| formula | symmetry | system | functional | remark | result |
|---|---|---|---|---|---|
| InSiSe3 | P-31m | at 300 K | r2SCAN+rVV10 | - | phonon thermal conductivity in the a direction inside one 100 nm grain 2.7 W/m·K; grain-interior phonon thermal conductivity parallel to b at 100 nm grain size 2.7 W/m·K; lattice thermal conductivity κ$_{L}$ of an individual 100 nm crystallite along the c axis 0.69 W/m·K |
| FLuS | R$\bar{3}$m, #166 | T = 600 K | DFT (r2SCAN) | - | phonon thermal conductivity in the a direction inside one 100 nm grain 2.3 W/m·K; grain-interior phonon thermal conductivity parallel to b at 100 nm grain size 2.3 W/m·K; lattice thermal conductivity κ$_{L}$ of an individual 100 nm crystallite along the c axis 1.9 W/m·K |
| NbNiP$_{2}$ | Pnma, #62 | - | DFT (r2SCAN) | - | transition temperature T$_{c}$ calculated with μ* set to 0.10 0.00 K; transition temperature T$_{c}$ calculated with μ* set to 0.16 0.00 K |
| InSbSe | Pm, #6 | - | r2SCAN+rVV10 and r2SCAN | signs depend on the cell's orientation | piezoelectric constant e$_{11}$ -0.01 C m⁻²; piezoelectric constant e$_{12}$ -0.01 C m⁻²; piezoelectric constant e$_{13}$ -0.02 C m⁻²; piezoelectric constant e$_{15}$ -0.03 C m⁻²; piezoelectric constant e$_{24}$ -0.07 C m⁻²; piezoelectric constant e$_{26}$ 0.01 C m⁻² |
| Fe6GeSi | P4/mmm | - | DFT (r2SCAN) | - | average phonon frequency of the Fe atoms 212 cm⁻¹; average phonon frequency of the Ge atoms 174 cm⁻¹; average phonon frequency of the Si atoms 264 cm⁻¹ |
| LiNbO3-type ZnGeO3 | R3c | holes | r2SCAN + spin-orbit coupling | - | Seebeck coefficient at 900 K and a carrier concentration of 1e+18 cm⁻³ 840 μV K⁻¹; Seebeck coefficient at 900 K and a carrier concentration of 1e+19 cm⁻³ 642 μV K⁻¹; Seebeck coefficient at 900 K and a carrier concentration of 1e+20 cm⁻³ 443 μV K⁻¹; Seebeck coefficient at 900 K and a carrier concentration of 1e+21 cm⁻³ 247 μV K⁻¹ |
| FGe$_{4}$Na$_{5}$O$_{16}$Pr$_{4}$ | I$\bar{4}$, #82 | - | DFT (r2SCAN) | - | ν of the strongest IR band 746 cm⁻¹; maximum IR mode intensity 2927 km/mol; sum of IR intensities 16378 km/mol; max. polar LO freq. 835 cm⁻¹ |
| PdBi | P63/mmc | - | PBEsol + spin-orbit coupling | - | temperature coefficient of resistivity at 300 K 0.34 % per K; ρ(77 K) 3.1 μΩ·cm; electrical resistivity ρ at 300 K of a 8 nm wire oriented along the most favourable of the three axes 27 μΩ·cm; current-weighted electron mean free path at 300 K 8.8 nm; τ$_{Drude}$ (300 K) 9.3 fs; electronic part of the thermal conductivity at 300 K derived from the electrical resistivity via the W–F law 50 W/m·K |
| kieserite-type MgSeO$_{4}$·H$_{2}$O | - | electron carriers | r2SCAN + spin-orbit coupling | - | highest power factor normalised by the relaxation time at 300 K 3.0 ×10¹⁰ W/(m K² s); highest power factor normalised by the relaxation time at 600 K 8.3 ×10¹⁰ W/(m K² s); highest power factor normalised by the relaxation time at 900 K 15 ×10¹⁰ W/(m K² s) |
| NH4GaF4 | I4/mcm | electrons | r2SCAN + spin-orbit coupling | - | Seebeck coefficient at 600 K and a carrier concentration of 1e+18 cm⁻³ -500 μV K⁻¹; Seebeck coefficient at 600 K and a carrier concentration of 1e+19 cm⁻³ -304 μV K⁻¹; Seebeck coefficient at 600 K and a carrier concentration of 1e+20 cm⁻³ -128 μV K⁻¹ |
| LaPS | Pnma, #62 | T = 600 K | DFT (r2SCAN) | - | 50% quantile of the κ$_{L}$-weighted phonon frequency distribution for a 100 nm grain size 86 cm⁻¹; 90% quantile of the κ$_{L}$-weighted phonon frequency distribution for a 100 nm grain size 230 cm⁻¹ |
| Mo$_{3}$S$_{6}$Se$_{2}$W | P3m1, #156 | - | r2SCAN+rVV10 and r2SCAN | - | 11 component of the elastic stiffness tensor in Voigt notation 226 GPa; 12 component of the elastic stiffness tensor in Voigt notation 56.2 GPa; 13 component of the elastic stiffness tensor in Voigt notation 10.7 GPa; 33 component of the elastic stiffness tensor in Voigt notation 48.5 GPa; 44 component of the elastic stiffness tensor in Voigt notation 15.5 GPa; 14 component of the elastic stiffness tensor in Voigt notation 0.0 GPa |